{"compound": "monoclinic HfO2", "space_group": "P21/c", "system": "Co on Hf's site, net spin 4 μB at charge +1 and 5 μB at charge 0, in a metastable form at charge +1", "method": "DD-r2SCAN", "remark": "the same atoms are lower as another defect; may be a broken-symmetry spin state; such values missed their lab check", "ħω_eff, charge state q = +1, along the +1/0 configuration coordinate [meV]": 26, "Franck–Condon shift dFC in charge state 0, from the geometry of charge state +1 [eV]": 1.34, "Huang–Rhys factor on the q = 0 potential energy surface, starting from the q = +1 structure": 41, "ħω_eff, charge state q = 0, along the +1/0 configuration coordinate [meV]": 28, "FWHM at 0 K of the luminescence from electron capture by a centre of charge +1 [eV]": 0.54}
{"compound": "beta-Si3N4", "space_group": "P63/m", "system": "Zn on Si's site, net spin 2 μB at charge 0 and 1 μB at charge -1", "method": "DD-r2SCAN", "remark": "such values missed their lab check", "ħω_eff, charge state q = 0, along the 0/-1 configuration coordinate [meV]": 57, "Franck–Condon shift dFC in charge state -1, from the geometry of charge state 0 [eV]": 0.89, "Huang–Rhys factor on the q = -1 potential energy surface, starting from the q = 0 structure": 12, "ħω_eff, charge state q = -1, along the 0/-1 configuration coordinate [meV]": 66, "FWHM at 0 K of the luminescence from electron capture by a centre of charge 0 [eV]": 0.63}
{"compound": "baddeleyite (zirconia)", "system": "germanium atom occupying a zirconium lattice site (GeZr), spin-polarized, total moment 1 μB at charge state +1 and 0 μB at charge state 0", "method": "r2SCAN", "remark": "such values missed their lab check", "ħω_eff, charge state q = +1, along the +1/0 configuration coordinate [meV]": 31, "Franck–Condon shift dFC in charge state 0, from the geometry of charge state +1 [eV]": 0.95, "Huang–Rhys factor on the q = 0 potential energy surface, starting from the q = +1 structure": 20, "ħω_eff, charge state q = 0, along the +1/0 configuration coordinate [meV]": 40, "FWHM at 0 K of the luminescence from electron capture by a centre of charge +1 [eV]": 0.55}
{"compound": "wurtzite gallium nitride", "space_group": "P6_3mc", "system": "strontium atom occupying a gallium lattice site (SrGa), spin-polarized, total moment 2 μB at charge state +1 and 1 μB at charge state 0", "method": "HSE06", "remark": "such values missed their lab check", "ħω_eff, charge state q = +1, along the +1/0 configuration coordinate [meV]": 27, "Franck–Condon shift dFC in charge state 0, from the geometry of charge state +1 [eV]": 0.58, "Huang–Rhys factor on the q = 0 potential energy surface, starting from the q = +1 structure": 17, "ħω_eff, charge state q = 0, along the +1/0 configuration coordinate [meV]": 29}
{"compound": "low quartz (silica)", "system": "selenium atom occupying an oxygen lattice site (SeO), total magnetic moment 2 μB for q = +2 and 1 μB for q = +1, metastable configuration at q = +2", "method": "r2SCAN", "remark": "one vibration describes it poorly; such values missed their lab check", "ħω_eff, charge state q = +2, along the +2/+1 configuration coordinate [meV]": 52, "Huang–Rhys factor on the q = +1 potential energy surface, starting from the q = +2 structure": 43, "ħω_eff, charge state q = +1, along the +2/+1 configuration coordinate [meV]": 34}
{"compound": "cubic indium oxide", "system": "scandium atom occupying an indium lattice site (ScIn), 6-fold O-coordinated In site, mean distance 2.19 Å, total magnetic moment 1 μB for q = +1 and 0 μB for q = 0", "method": "HSE06", "remark": "such values missed their lab check", "ħω_eff, charge state q = +1, along the +1/0 configuration coordinate [meV]": 25, "Franck–Condon shift dFC in charge state 0, from the geometry of charge state +1 [eV]": 1.13, "Huang–Rhys factor on the q = 0 potential energy surface, starting from the q = +1 structure": 30, "ħω_eff, charge state q = 0, along the +1/0 configuration coordinate [meV]": 34, "FWHM at 0 K of the luminescence from electron capture by a centre of charge +1 [eV]": 0.52}